Computed values

crystal  symmetry  case  functional  remark  electron affinity (EA) [eV]  observed
zinc-blende Si0.5Ge0.5(110) surface  -  11.9 Å layer with hydrogen surface passivation  DFT-PBE  -  3.47  -
Ge3Si2Sn(11-20) surface  P3m1  4.1 Å layer with hydrogen surface passivation  revPBE  -  2.66  -
AsB  P63/mmc  ultrathin sheet, 3-layer slab  rVV10  -  4.86  -
SnGe  F-43m  (110) surface, 10.8 Å film, hydrogen-capped  PBE+D3(BJ)  -  3.95  -
ordered Cd0.25Hg0.25Zn0.5S(11-20) surface  P3m1  7.9 Å thick film  DFT-PBE  -  4.13  -
BiGeSbTe4  R3m  ultrathin sheet, 1 layer thick  rVV10  doubtful  4.91  -
orthorhombic tridymite (O2Si)  C2221  (110) surface plane, 13.0 Å thick film  DFT-PBE  -  4.72  O2Si (amorphous): electron affinity 0.9 eV (298 K)
AgCuS  Cmcm  (010) surface, 13.5 Å film  revPBE+D3(BJ)  -  4.36  -
ordered Sn0.25Ge0.75C  -  ultrathin sheet  PBE+D3(BJ)  -  2.81  -
HLaS(100) surface  P4/nmm  16.3 Å thick film  r2SCAN+SOC  -  3.01  -
tin oxide SnO  Pmn21  ultrathin sheet, 1 layer thick  HSE06@PBE  -  2.69  SnO (P4/nmm): electron affinity 3.8 eV (printed film about 4 nm thick, UPS)
SnSi2  I-4m2  (100) surface, 6.2 Å film, hydrogen-capped  DFT (LDA)  -  3.75  -